benzene adsorbed on bare W(110), coverage 0.88 per nm², intact by r2SCAN+rVV10 => shortest C-W bond length between adsorbate and surface 2.18 Å, largest Δd(C-C) on adsorption 0.075 Å, largest change in C-H bond length on adsorption 0.029 Å